Computed values

We ran r2SCAN on a learned potential's paths on vacancy-mediated copper self-diffusion in gamma′-Cu3Al (path: the easiest that leads in all three directions) and found that its migration energy for three-dimensional diffusion is 0.97 eV.
When Cu migration by the interstitial mechanism in Cu3AsS4 (Pmn21) (charge: 1, path: the easiest that leads in all three directions) is calculated with r2SCAN on a learned potential's paths, the migration energy for three-dimensional diffusion is 0.22 eV.
When Zn migration by the vacancy mechanism in ilmenite-type ZnSiO3 (R-3) (charge: 2, path: the easiest that leads in all three directions) is calculated with r2SCAN on a learned potential's paths, the migration energy for three-dimensional diffusion is 0.40 eV.
We ran r2SCAN+U on a learned potential's paths on Sr migration by the vacancy mechanism in SrMoO3 (C2/m) (charge: 2, path: the easiest that leads in all three directions) and found that its migration energy for three-dimensional diffusion is 3.48 eV.
We ran r2SCAN on a learned potential's paths on vacancy-mediated barium self-diffusion in orthorhombic Ba3AlGe2 (Pnma, orthorhombic) (path: the easiest that leads in all three directions) and found that its migration energy for three-dimensional diffusion is 0.77 eV.
We ran r2SCAN on a learned potential's paths on vacancy-mediated carbon self-diffusion in tetragonal CeC2 (path: the easiest that leads in all three directions) and found that its migration energy for three-dimensional diffusion is 2.29 eV.
We ran r2SCAN+rVV10 on a learned potential's paths on interstitial potassium diffusion in tetragonal K2PtCl4 (P4/mmm, tetragonal) (ion charge: 1, path: the easiest that leads in all three directions) and found that its migration energy for three-dimensional diffusion is 0.77 eV.
When Sr migration by the vacancy mechanism in SrCu2O3 (Cmmm) (charge: 2, path: the easiest that leads in all three directions) is calculated with r2SCAN on a learned potential's paths, the migration energy for three-dimensional diffusion is 3.74 eV.